DFT results

When IrRu (I41/amd, tetragonal) is calculated with LAK, the DOS within ~0.2 eV of EF is 0.937 states/eV per atom and the mean magnitude of the group velocity on the Fermi surface is 6.392 10⁵ m/s.

We ran AM05 on Ti2WSi2 (P4/mbm, tetragonal) and found that its DOS within ~0.2 eV of EF is 0.404 states/eV per atom.

When In3AlN3As (Pmm2, orthorhombic) is calculated with HSE06, the DOS within ~0.2 eV of EF is 0.096 states/eV per atom.

When fluorite-type platinum dialuminide (Fm-3m, cubic) is calculated with HSE06, the DOS within ~0.2 eV of EF is 0.336 states/eV per atom and the mean magnitude of the group velocity on the Fermi surface is 11.77 10⁵ m/s.

We ran LDA (VWN) on CaZn (Pm-3m, cubic) and found that its DOS within ~0.2 eV of EF is 0.688 states/eV per atom, its mean magnitude of the group velocity on the Fermi surface is 5.963 10⁵ m/s, its direction-averaged ωp is 5.737 eV and its (ρλ)_avg over directions is 10.85 10⁻¹⁶ Ω m².

When MnIn2 (P4/mmm, tetragonal) is calculated with v2-sregTM, the DOS within ~0.2 eV of EF is 0.616 states/eV per atom, the mean magnitude of the group velocity on the Fermi surface is 5.222 10⁵ m/s, the DOS spin polarization near EF is -14.80 % and the maximum local spin moment is 3.247 μ_B.

When omega-phase zirconium is calculated with r²SCAN, the DOS within ~0.2 eV of EF is 0.905 states/eV per atom and the mean magnitude of the group velocity on the Fermi surface is 3.467 10⁵ m/s.

When A15 V3Sn (Pm-3n) is calculated with r²SCAN+rVV10, the DOS within ~0.2 eV of EF is 1.416 states/eV per atom.

We ran r²SCAN+D3(BJ)-ATM on TiHg (P4/nmm, tetragonal) (remark: doubtful) and found that its DOS within ~0.2 eV of EF is 0.749 states/eV per atom and its mean magnitude of the group velocity on the Fermi surface is 3.676 10⁵ m/s.

When W3Mo3Rh2 (P-4m2) is calculated with LDA (VWN) (remark: doubtful), the DOS within ~0.2 eV of EF is 1.085 states/eV per atom.

When cubic perovskite SrFeO3 (Pm-3m) (+4.5% uniaxial strain along [001]) is calculated with vdW-DF, the DOS within ~0.2 eV of EF is 0.237 states/eV per atom, the DOS spin polarization near EF is -22.27 %, the maximum local spin moment is 2.997 μ_B, the strain energy per atom is 11.91 meV/atom and the applied uniaxial stress (σ > 0 for tension) is 6.526 GPa. As measured, unstrained SrFeO3 (cubic perovskite, Pm-3m) has an ordered moment of 2.7 μB (for Fe, spiral order, near-stoichiometric oxygen).

When Sr2Cu2In (Immm, orthorhombic) is calculated with HSE12s, the DOS within ~0.2 eV of EF is 0.403 states/eV per atom.

We ran revTPSS on HfIr2Cu (I4/mmm, tetragonal) (lattice fixed to that of TaIr2Cu) and found that its DOS within ~0.2 eV of EF is 0.704 states/eV per atom and its mean magnitude of the group velocity on the Fermi surface is 3.991 10⁵ m/s.

When HfTi2 (P-6m2, hexagonal) is calculated with vdW-DF3-opt1, the DOS within ~0.2 eV of EF is 1.121 states/eV per atom and the mean magnitude of the group velocity on the Fermi surface is 2.488 10⁵ m/s.

We ran r²SCAN on Cu3Ag (I4/mmm, tetragonal) (lattice fixed to that of Cu3In) and found that its DOS within ~0.2 eV of EF is 0.292 states/eV per atom, its mean magnitude of the group velocity on the Fermi surface is 11.32 10⁵ m/s, its direction-averaged ωp is 8.831 eV, its Drude ħω_p (ab-plane component) is 8.806 eV, its unscreened plasma frequency along c is 8.882 eV and its (ρλ)_avg over directions is 7.504 10⁻¹⁶ Ω m².

When MoRh3Ga2 (P4/mmm, tetragonal) is calculated with LDA, the DOS within ~0.2 eV of EF is 0.504 states/eV per atom.